Calculated properties

Q: What does r2SCAN+D3(BJ) give for AgCu2Sn [R3m, #160] (remark: doubtful: it includes the strain energy of another functional's geometry)?
A: The enthalpy of formation is 0.11 eV atom⁻¹.